Simulation summary

O in place of one Si atom 1.4 Å below the Si-terminated MnP-type RhSi(011) surface, axes b < a < c, O relaxes off the site by rev-vdW-DF2 (remark: this method missed its lab check on pure metals) -> O-for-Si substitutional energy with μ(O) = E(H₂O, gas) − E(H₂, gas) and μ(Si) = E(solid Si) per atom 2.83 eV, E_seg (vs. equivalent site 4.2 Å deep, negative when this site is preferred) -1.05 eV
Co_Ir in the outermost atomic layer of Ir(100) by rev-vdW-DF2 (remark: this method missed its lab check on pure metals; the real surface reconstructs, unlike this one) -> formation energy of substitutional Co with respect to elemental solid Ir and ferromagnetic bulk Co 0.05 eV, E_seg (vs. equivalent site 3.8 Å deep, negative when this site is preferred) -0.15 eV
Si in place of one Mo atom 0.1 Å below the Mo/Si-terminated tetragonal MoSi2(110) surface by RPBE on rescaled rev-vdW-DF2 geometries (remark: the same calculation in rev-vdW-DF2 missed its lab check on pure metals) -> E_sub (Si replacing Mo, solid Si and Mo as references) 1.59 eV, E_seg (vs. equivalent site 4.6 Å deep, negative when this site is preferred) -2.87 eV
W_Cu in the outermost atomic layer of Cu(110) by BEEF-vdW on rescaled rev-vdW-DF2 geometries (remark: the same calculation in rev-vdW-DF2 missed its lab check on pure metals; magnetic, but relaxed without spin) -> E_sub (W replacing Cu, solid W and Cu as references) 3.65 eV, E_seg (vs. equivalent site 3.7 Å deep, negative when this site is preferred) 1.49 eV
Ga substituting for one Mo atom 0.7 Å beneath the stepped Mo(321) surface by rev-vdW-DF2 (remark: this method missed its lab check on pure metals) -> substitutional impurity formation energy (μ_Ga set by gaseous GaH₃ minus 3/2 H₂, μ_Mo by bulk solid Mo) -2.74 eV, E_seg (vs. equivalent site 4.0 Å deep, negative when this site is preferred) -1.22 eV
Mo_Pt in Pt(111) (site depth 4.6 Å) by rev-vdW-DF2 (remark: this method missed its lab check on pure metals) -> E_sub (Mo replacing Pt, solid Mo and Pt as references) -1.83 eV
O_Ni defect 4.0 Å beneath the Ni/Si-terminated (111) surface of NiSi, b < a < c setting, O relaxes off-site by rev-vdW-DF2 (remark: this method missed its lab check on pure metals; a whole plane shifted sideways, so it may depend on the slab's size) -> E_f(O_Ni) referenced to H₂O(g) − H₂(g) and to FM bulk Ni 1.95 eV
Ir in place of one Ru atom 1.3 Å below the Al-terminated RuAl(100) surface by r2SCAN+rVV10 on rescaled rev-vdW-DF2 geometries (remark: the same calculation in rev-vdW-DF2 missed its lab check on pure metals) -> E_sub (Ir replacing Ru, solid Ir and Ru as references) -0.73 eV
one Nb atom filling a single Sc vacancy 4.9 Å beneath the Al/Sc-terminated (111) facet of Al₃Sc by r2SCAN+rVV10 on rescaled rev-vdW-DF2 geometries (remark: the same calculation in rev-vdW-DF2 missed its lab check on pure metals) -> E_sub (Nb replacing Sc, solid Nb and Sc as references) 0.47 eV
zinc substituted for one ruthenium atom 2.2 Å beneath the CsCl-type RuSi(110) surface terminated by both ruthenium and silicon by rev-vdW-DF2 (remark: this method missed its lab check on pure metals) -> E_sub (Zn replacing Ru, solid Zn and Ru as references) 2.04 eV, E_seg (vs. equivalent site 4.2 Å deep, negative when this site is preferred) -0.72 eV
Pt in place of one Si atom in the top plane of the Si-terminated IrSi(011) surface, axes b < a < c by r2SCAN+rVV10 on rescaled rev-vdW-DF2 geometries (remark: the same calculation in rev-vdW-DF2 missed its lab check on pure metals) -> E_sub (Pt replacing Si, solid Pt and Si as references) 2.17 eV
Ga_Ru in the first atomic plane of stepped Ru(101̄5) by rev-vdW-DF2 (remark: this method missed its lab check on pure metals) -> substitutional impurity formation energy (μ_Ga set by gaseous GaH₃ minus 3/2 H₂, μ_Ru by bulk solid Ru) -3.42 eV, E_seg (vs. equivalent site 3.9 Å deep, negative when this site is preferred) -1.86 eV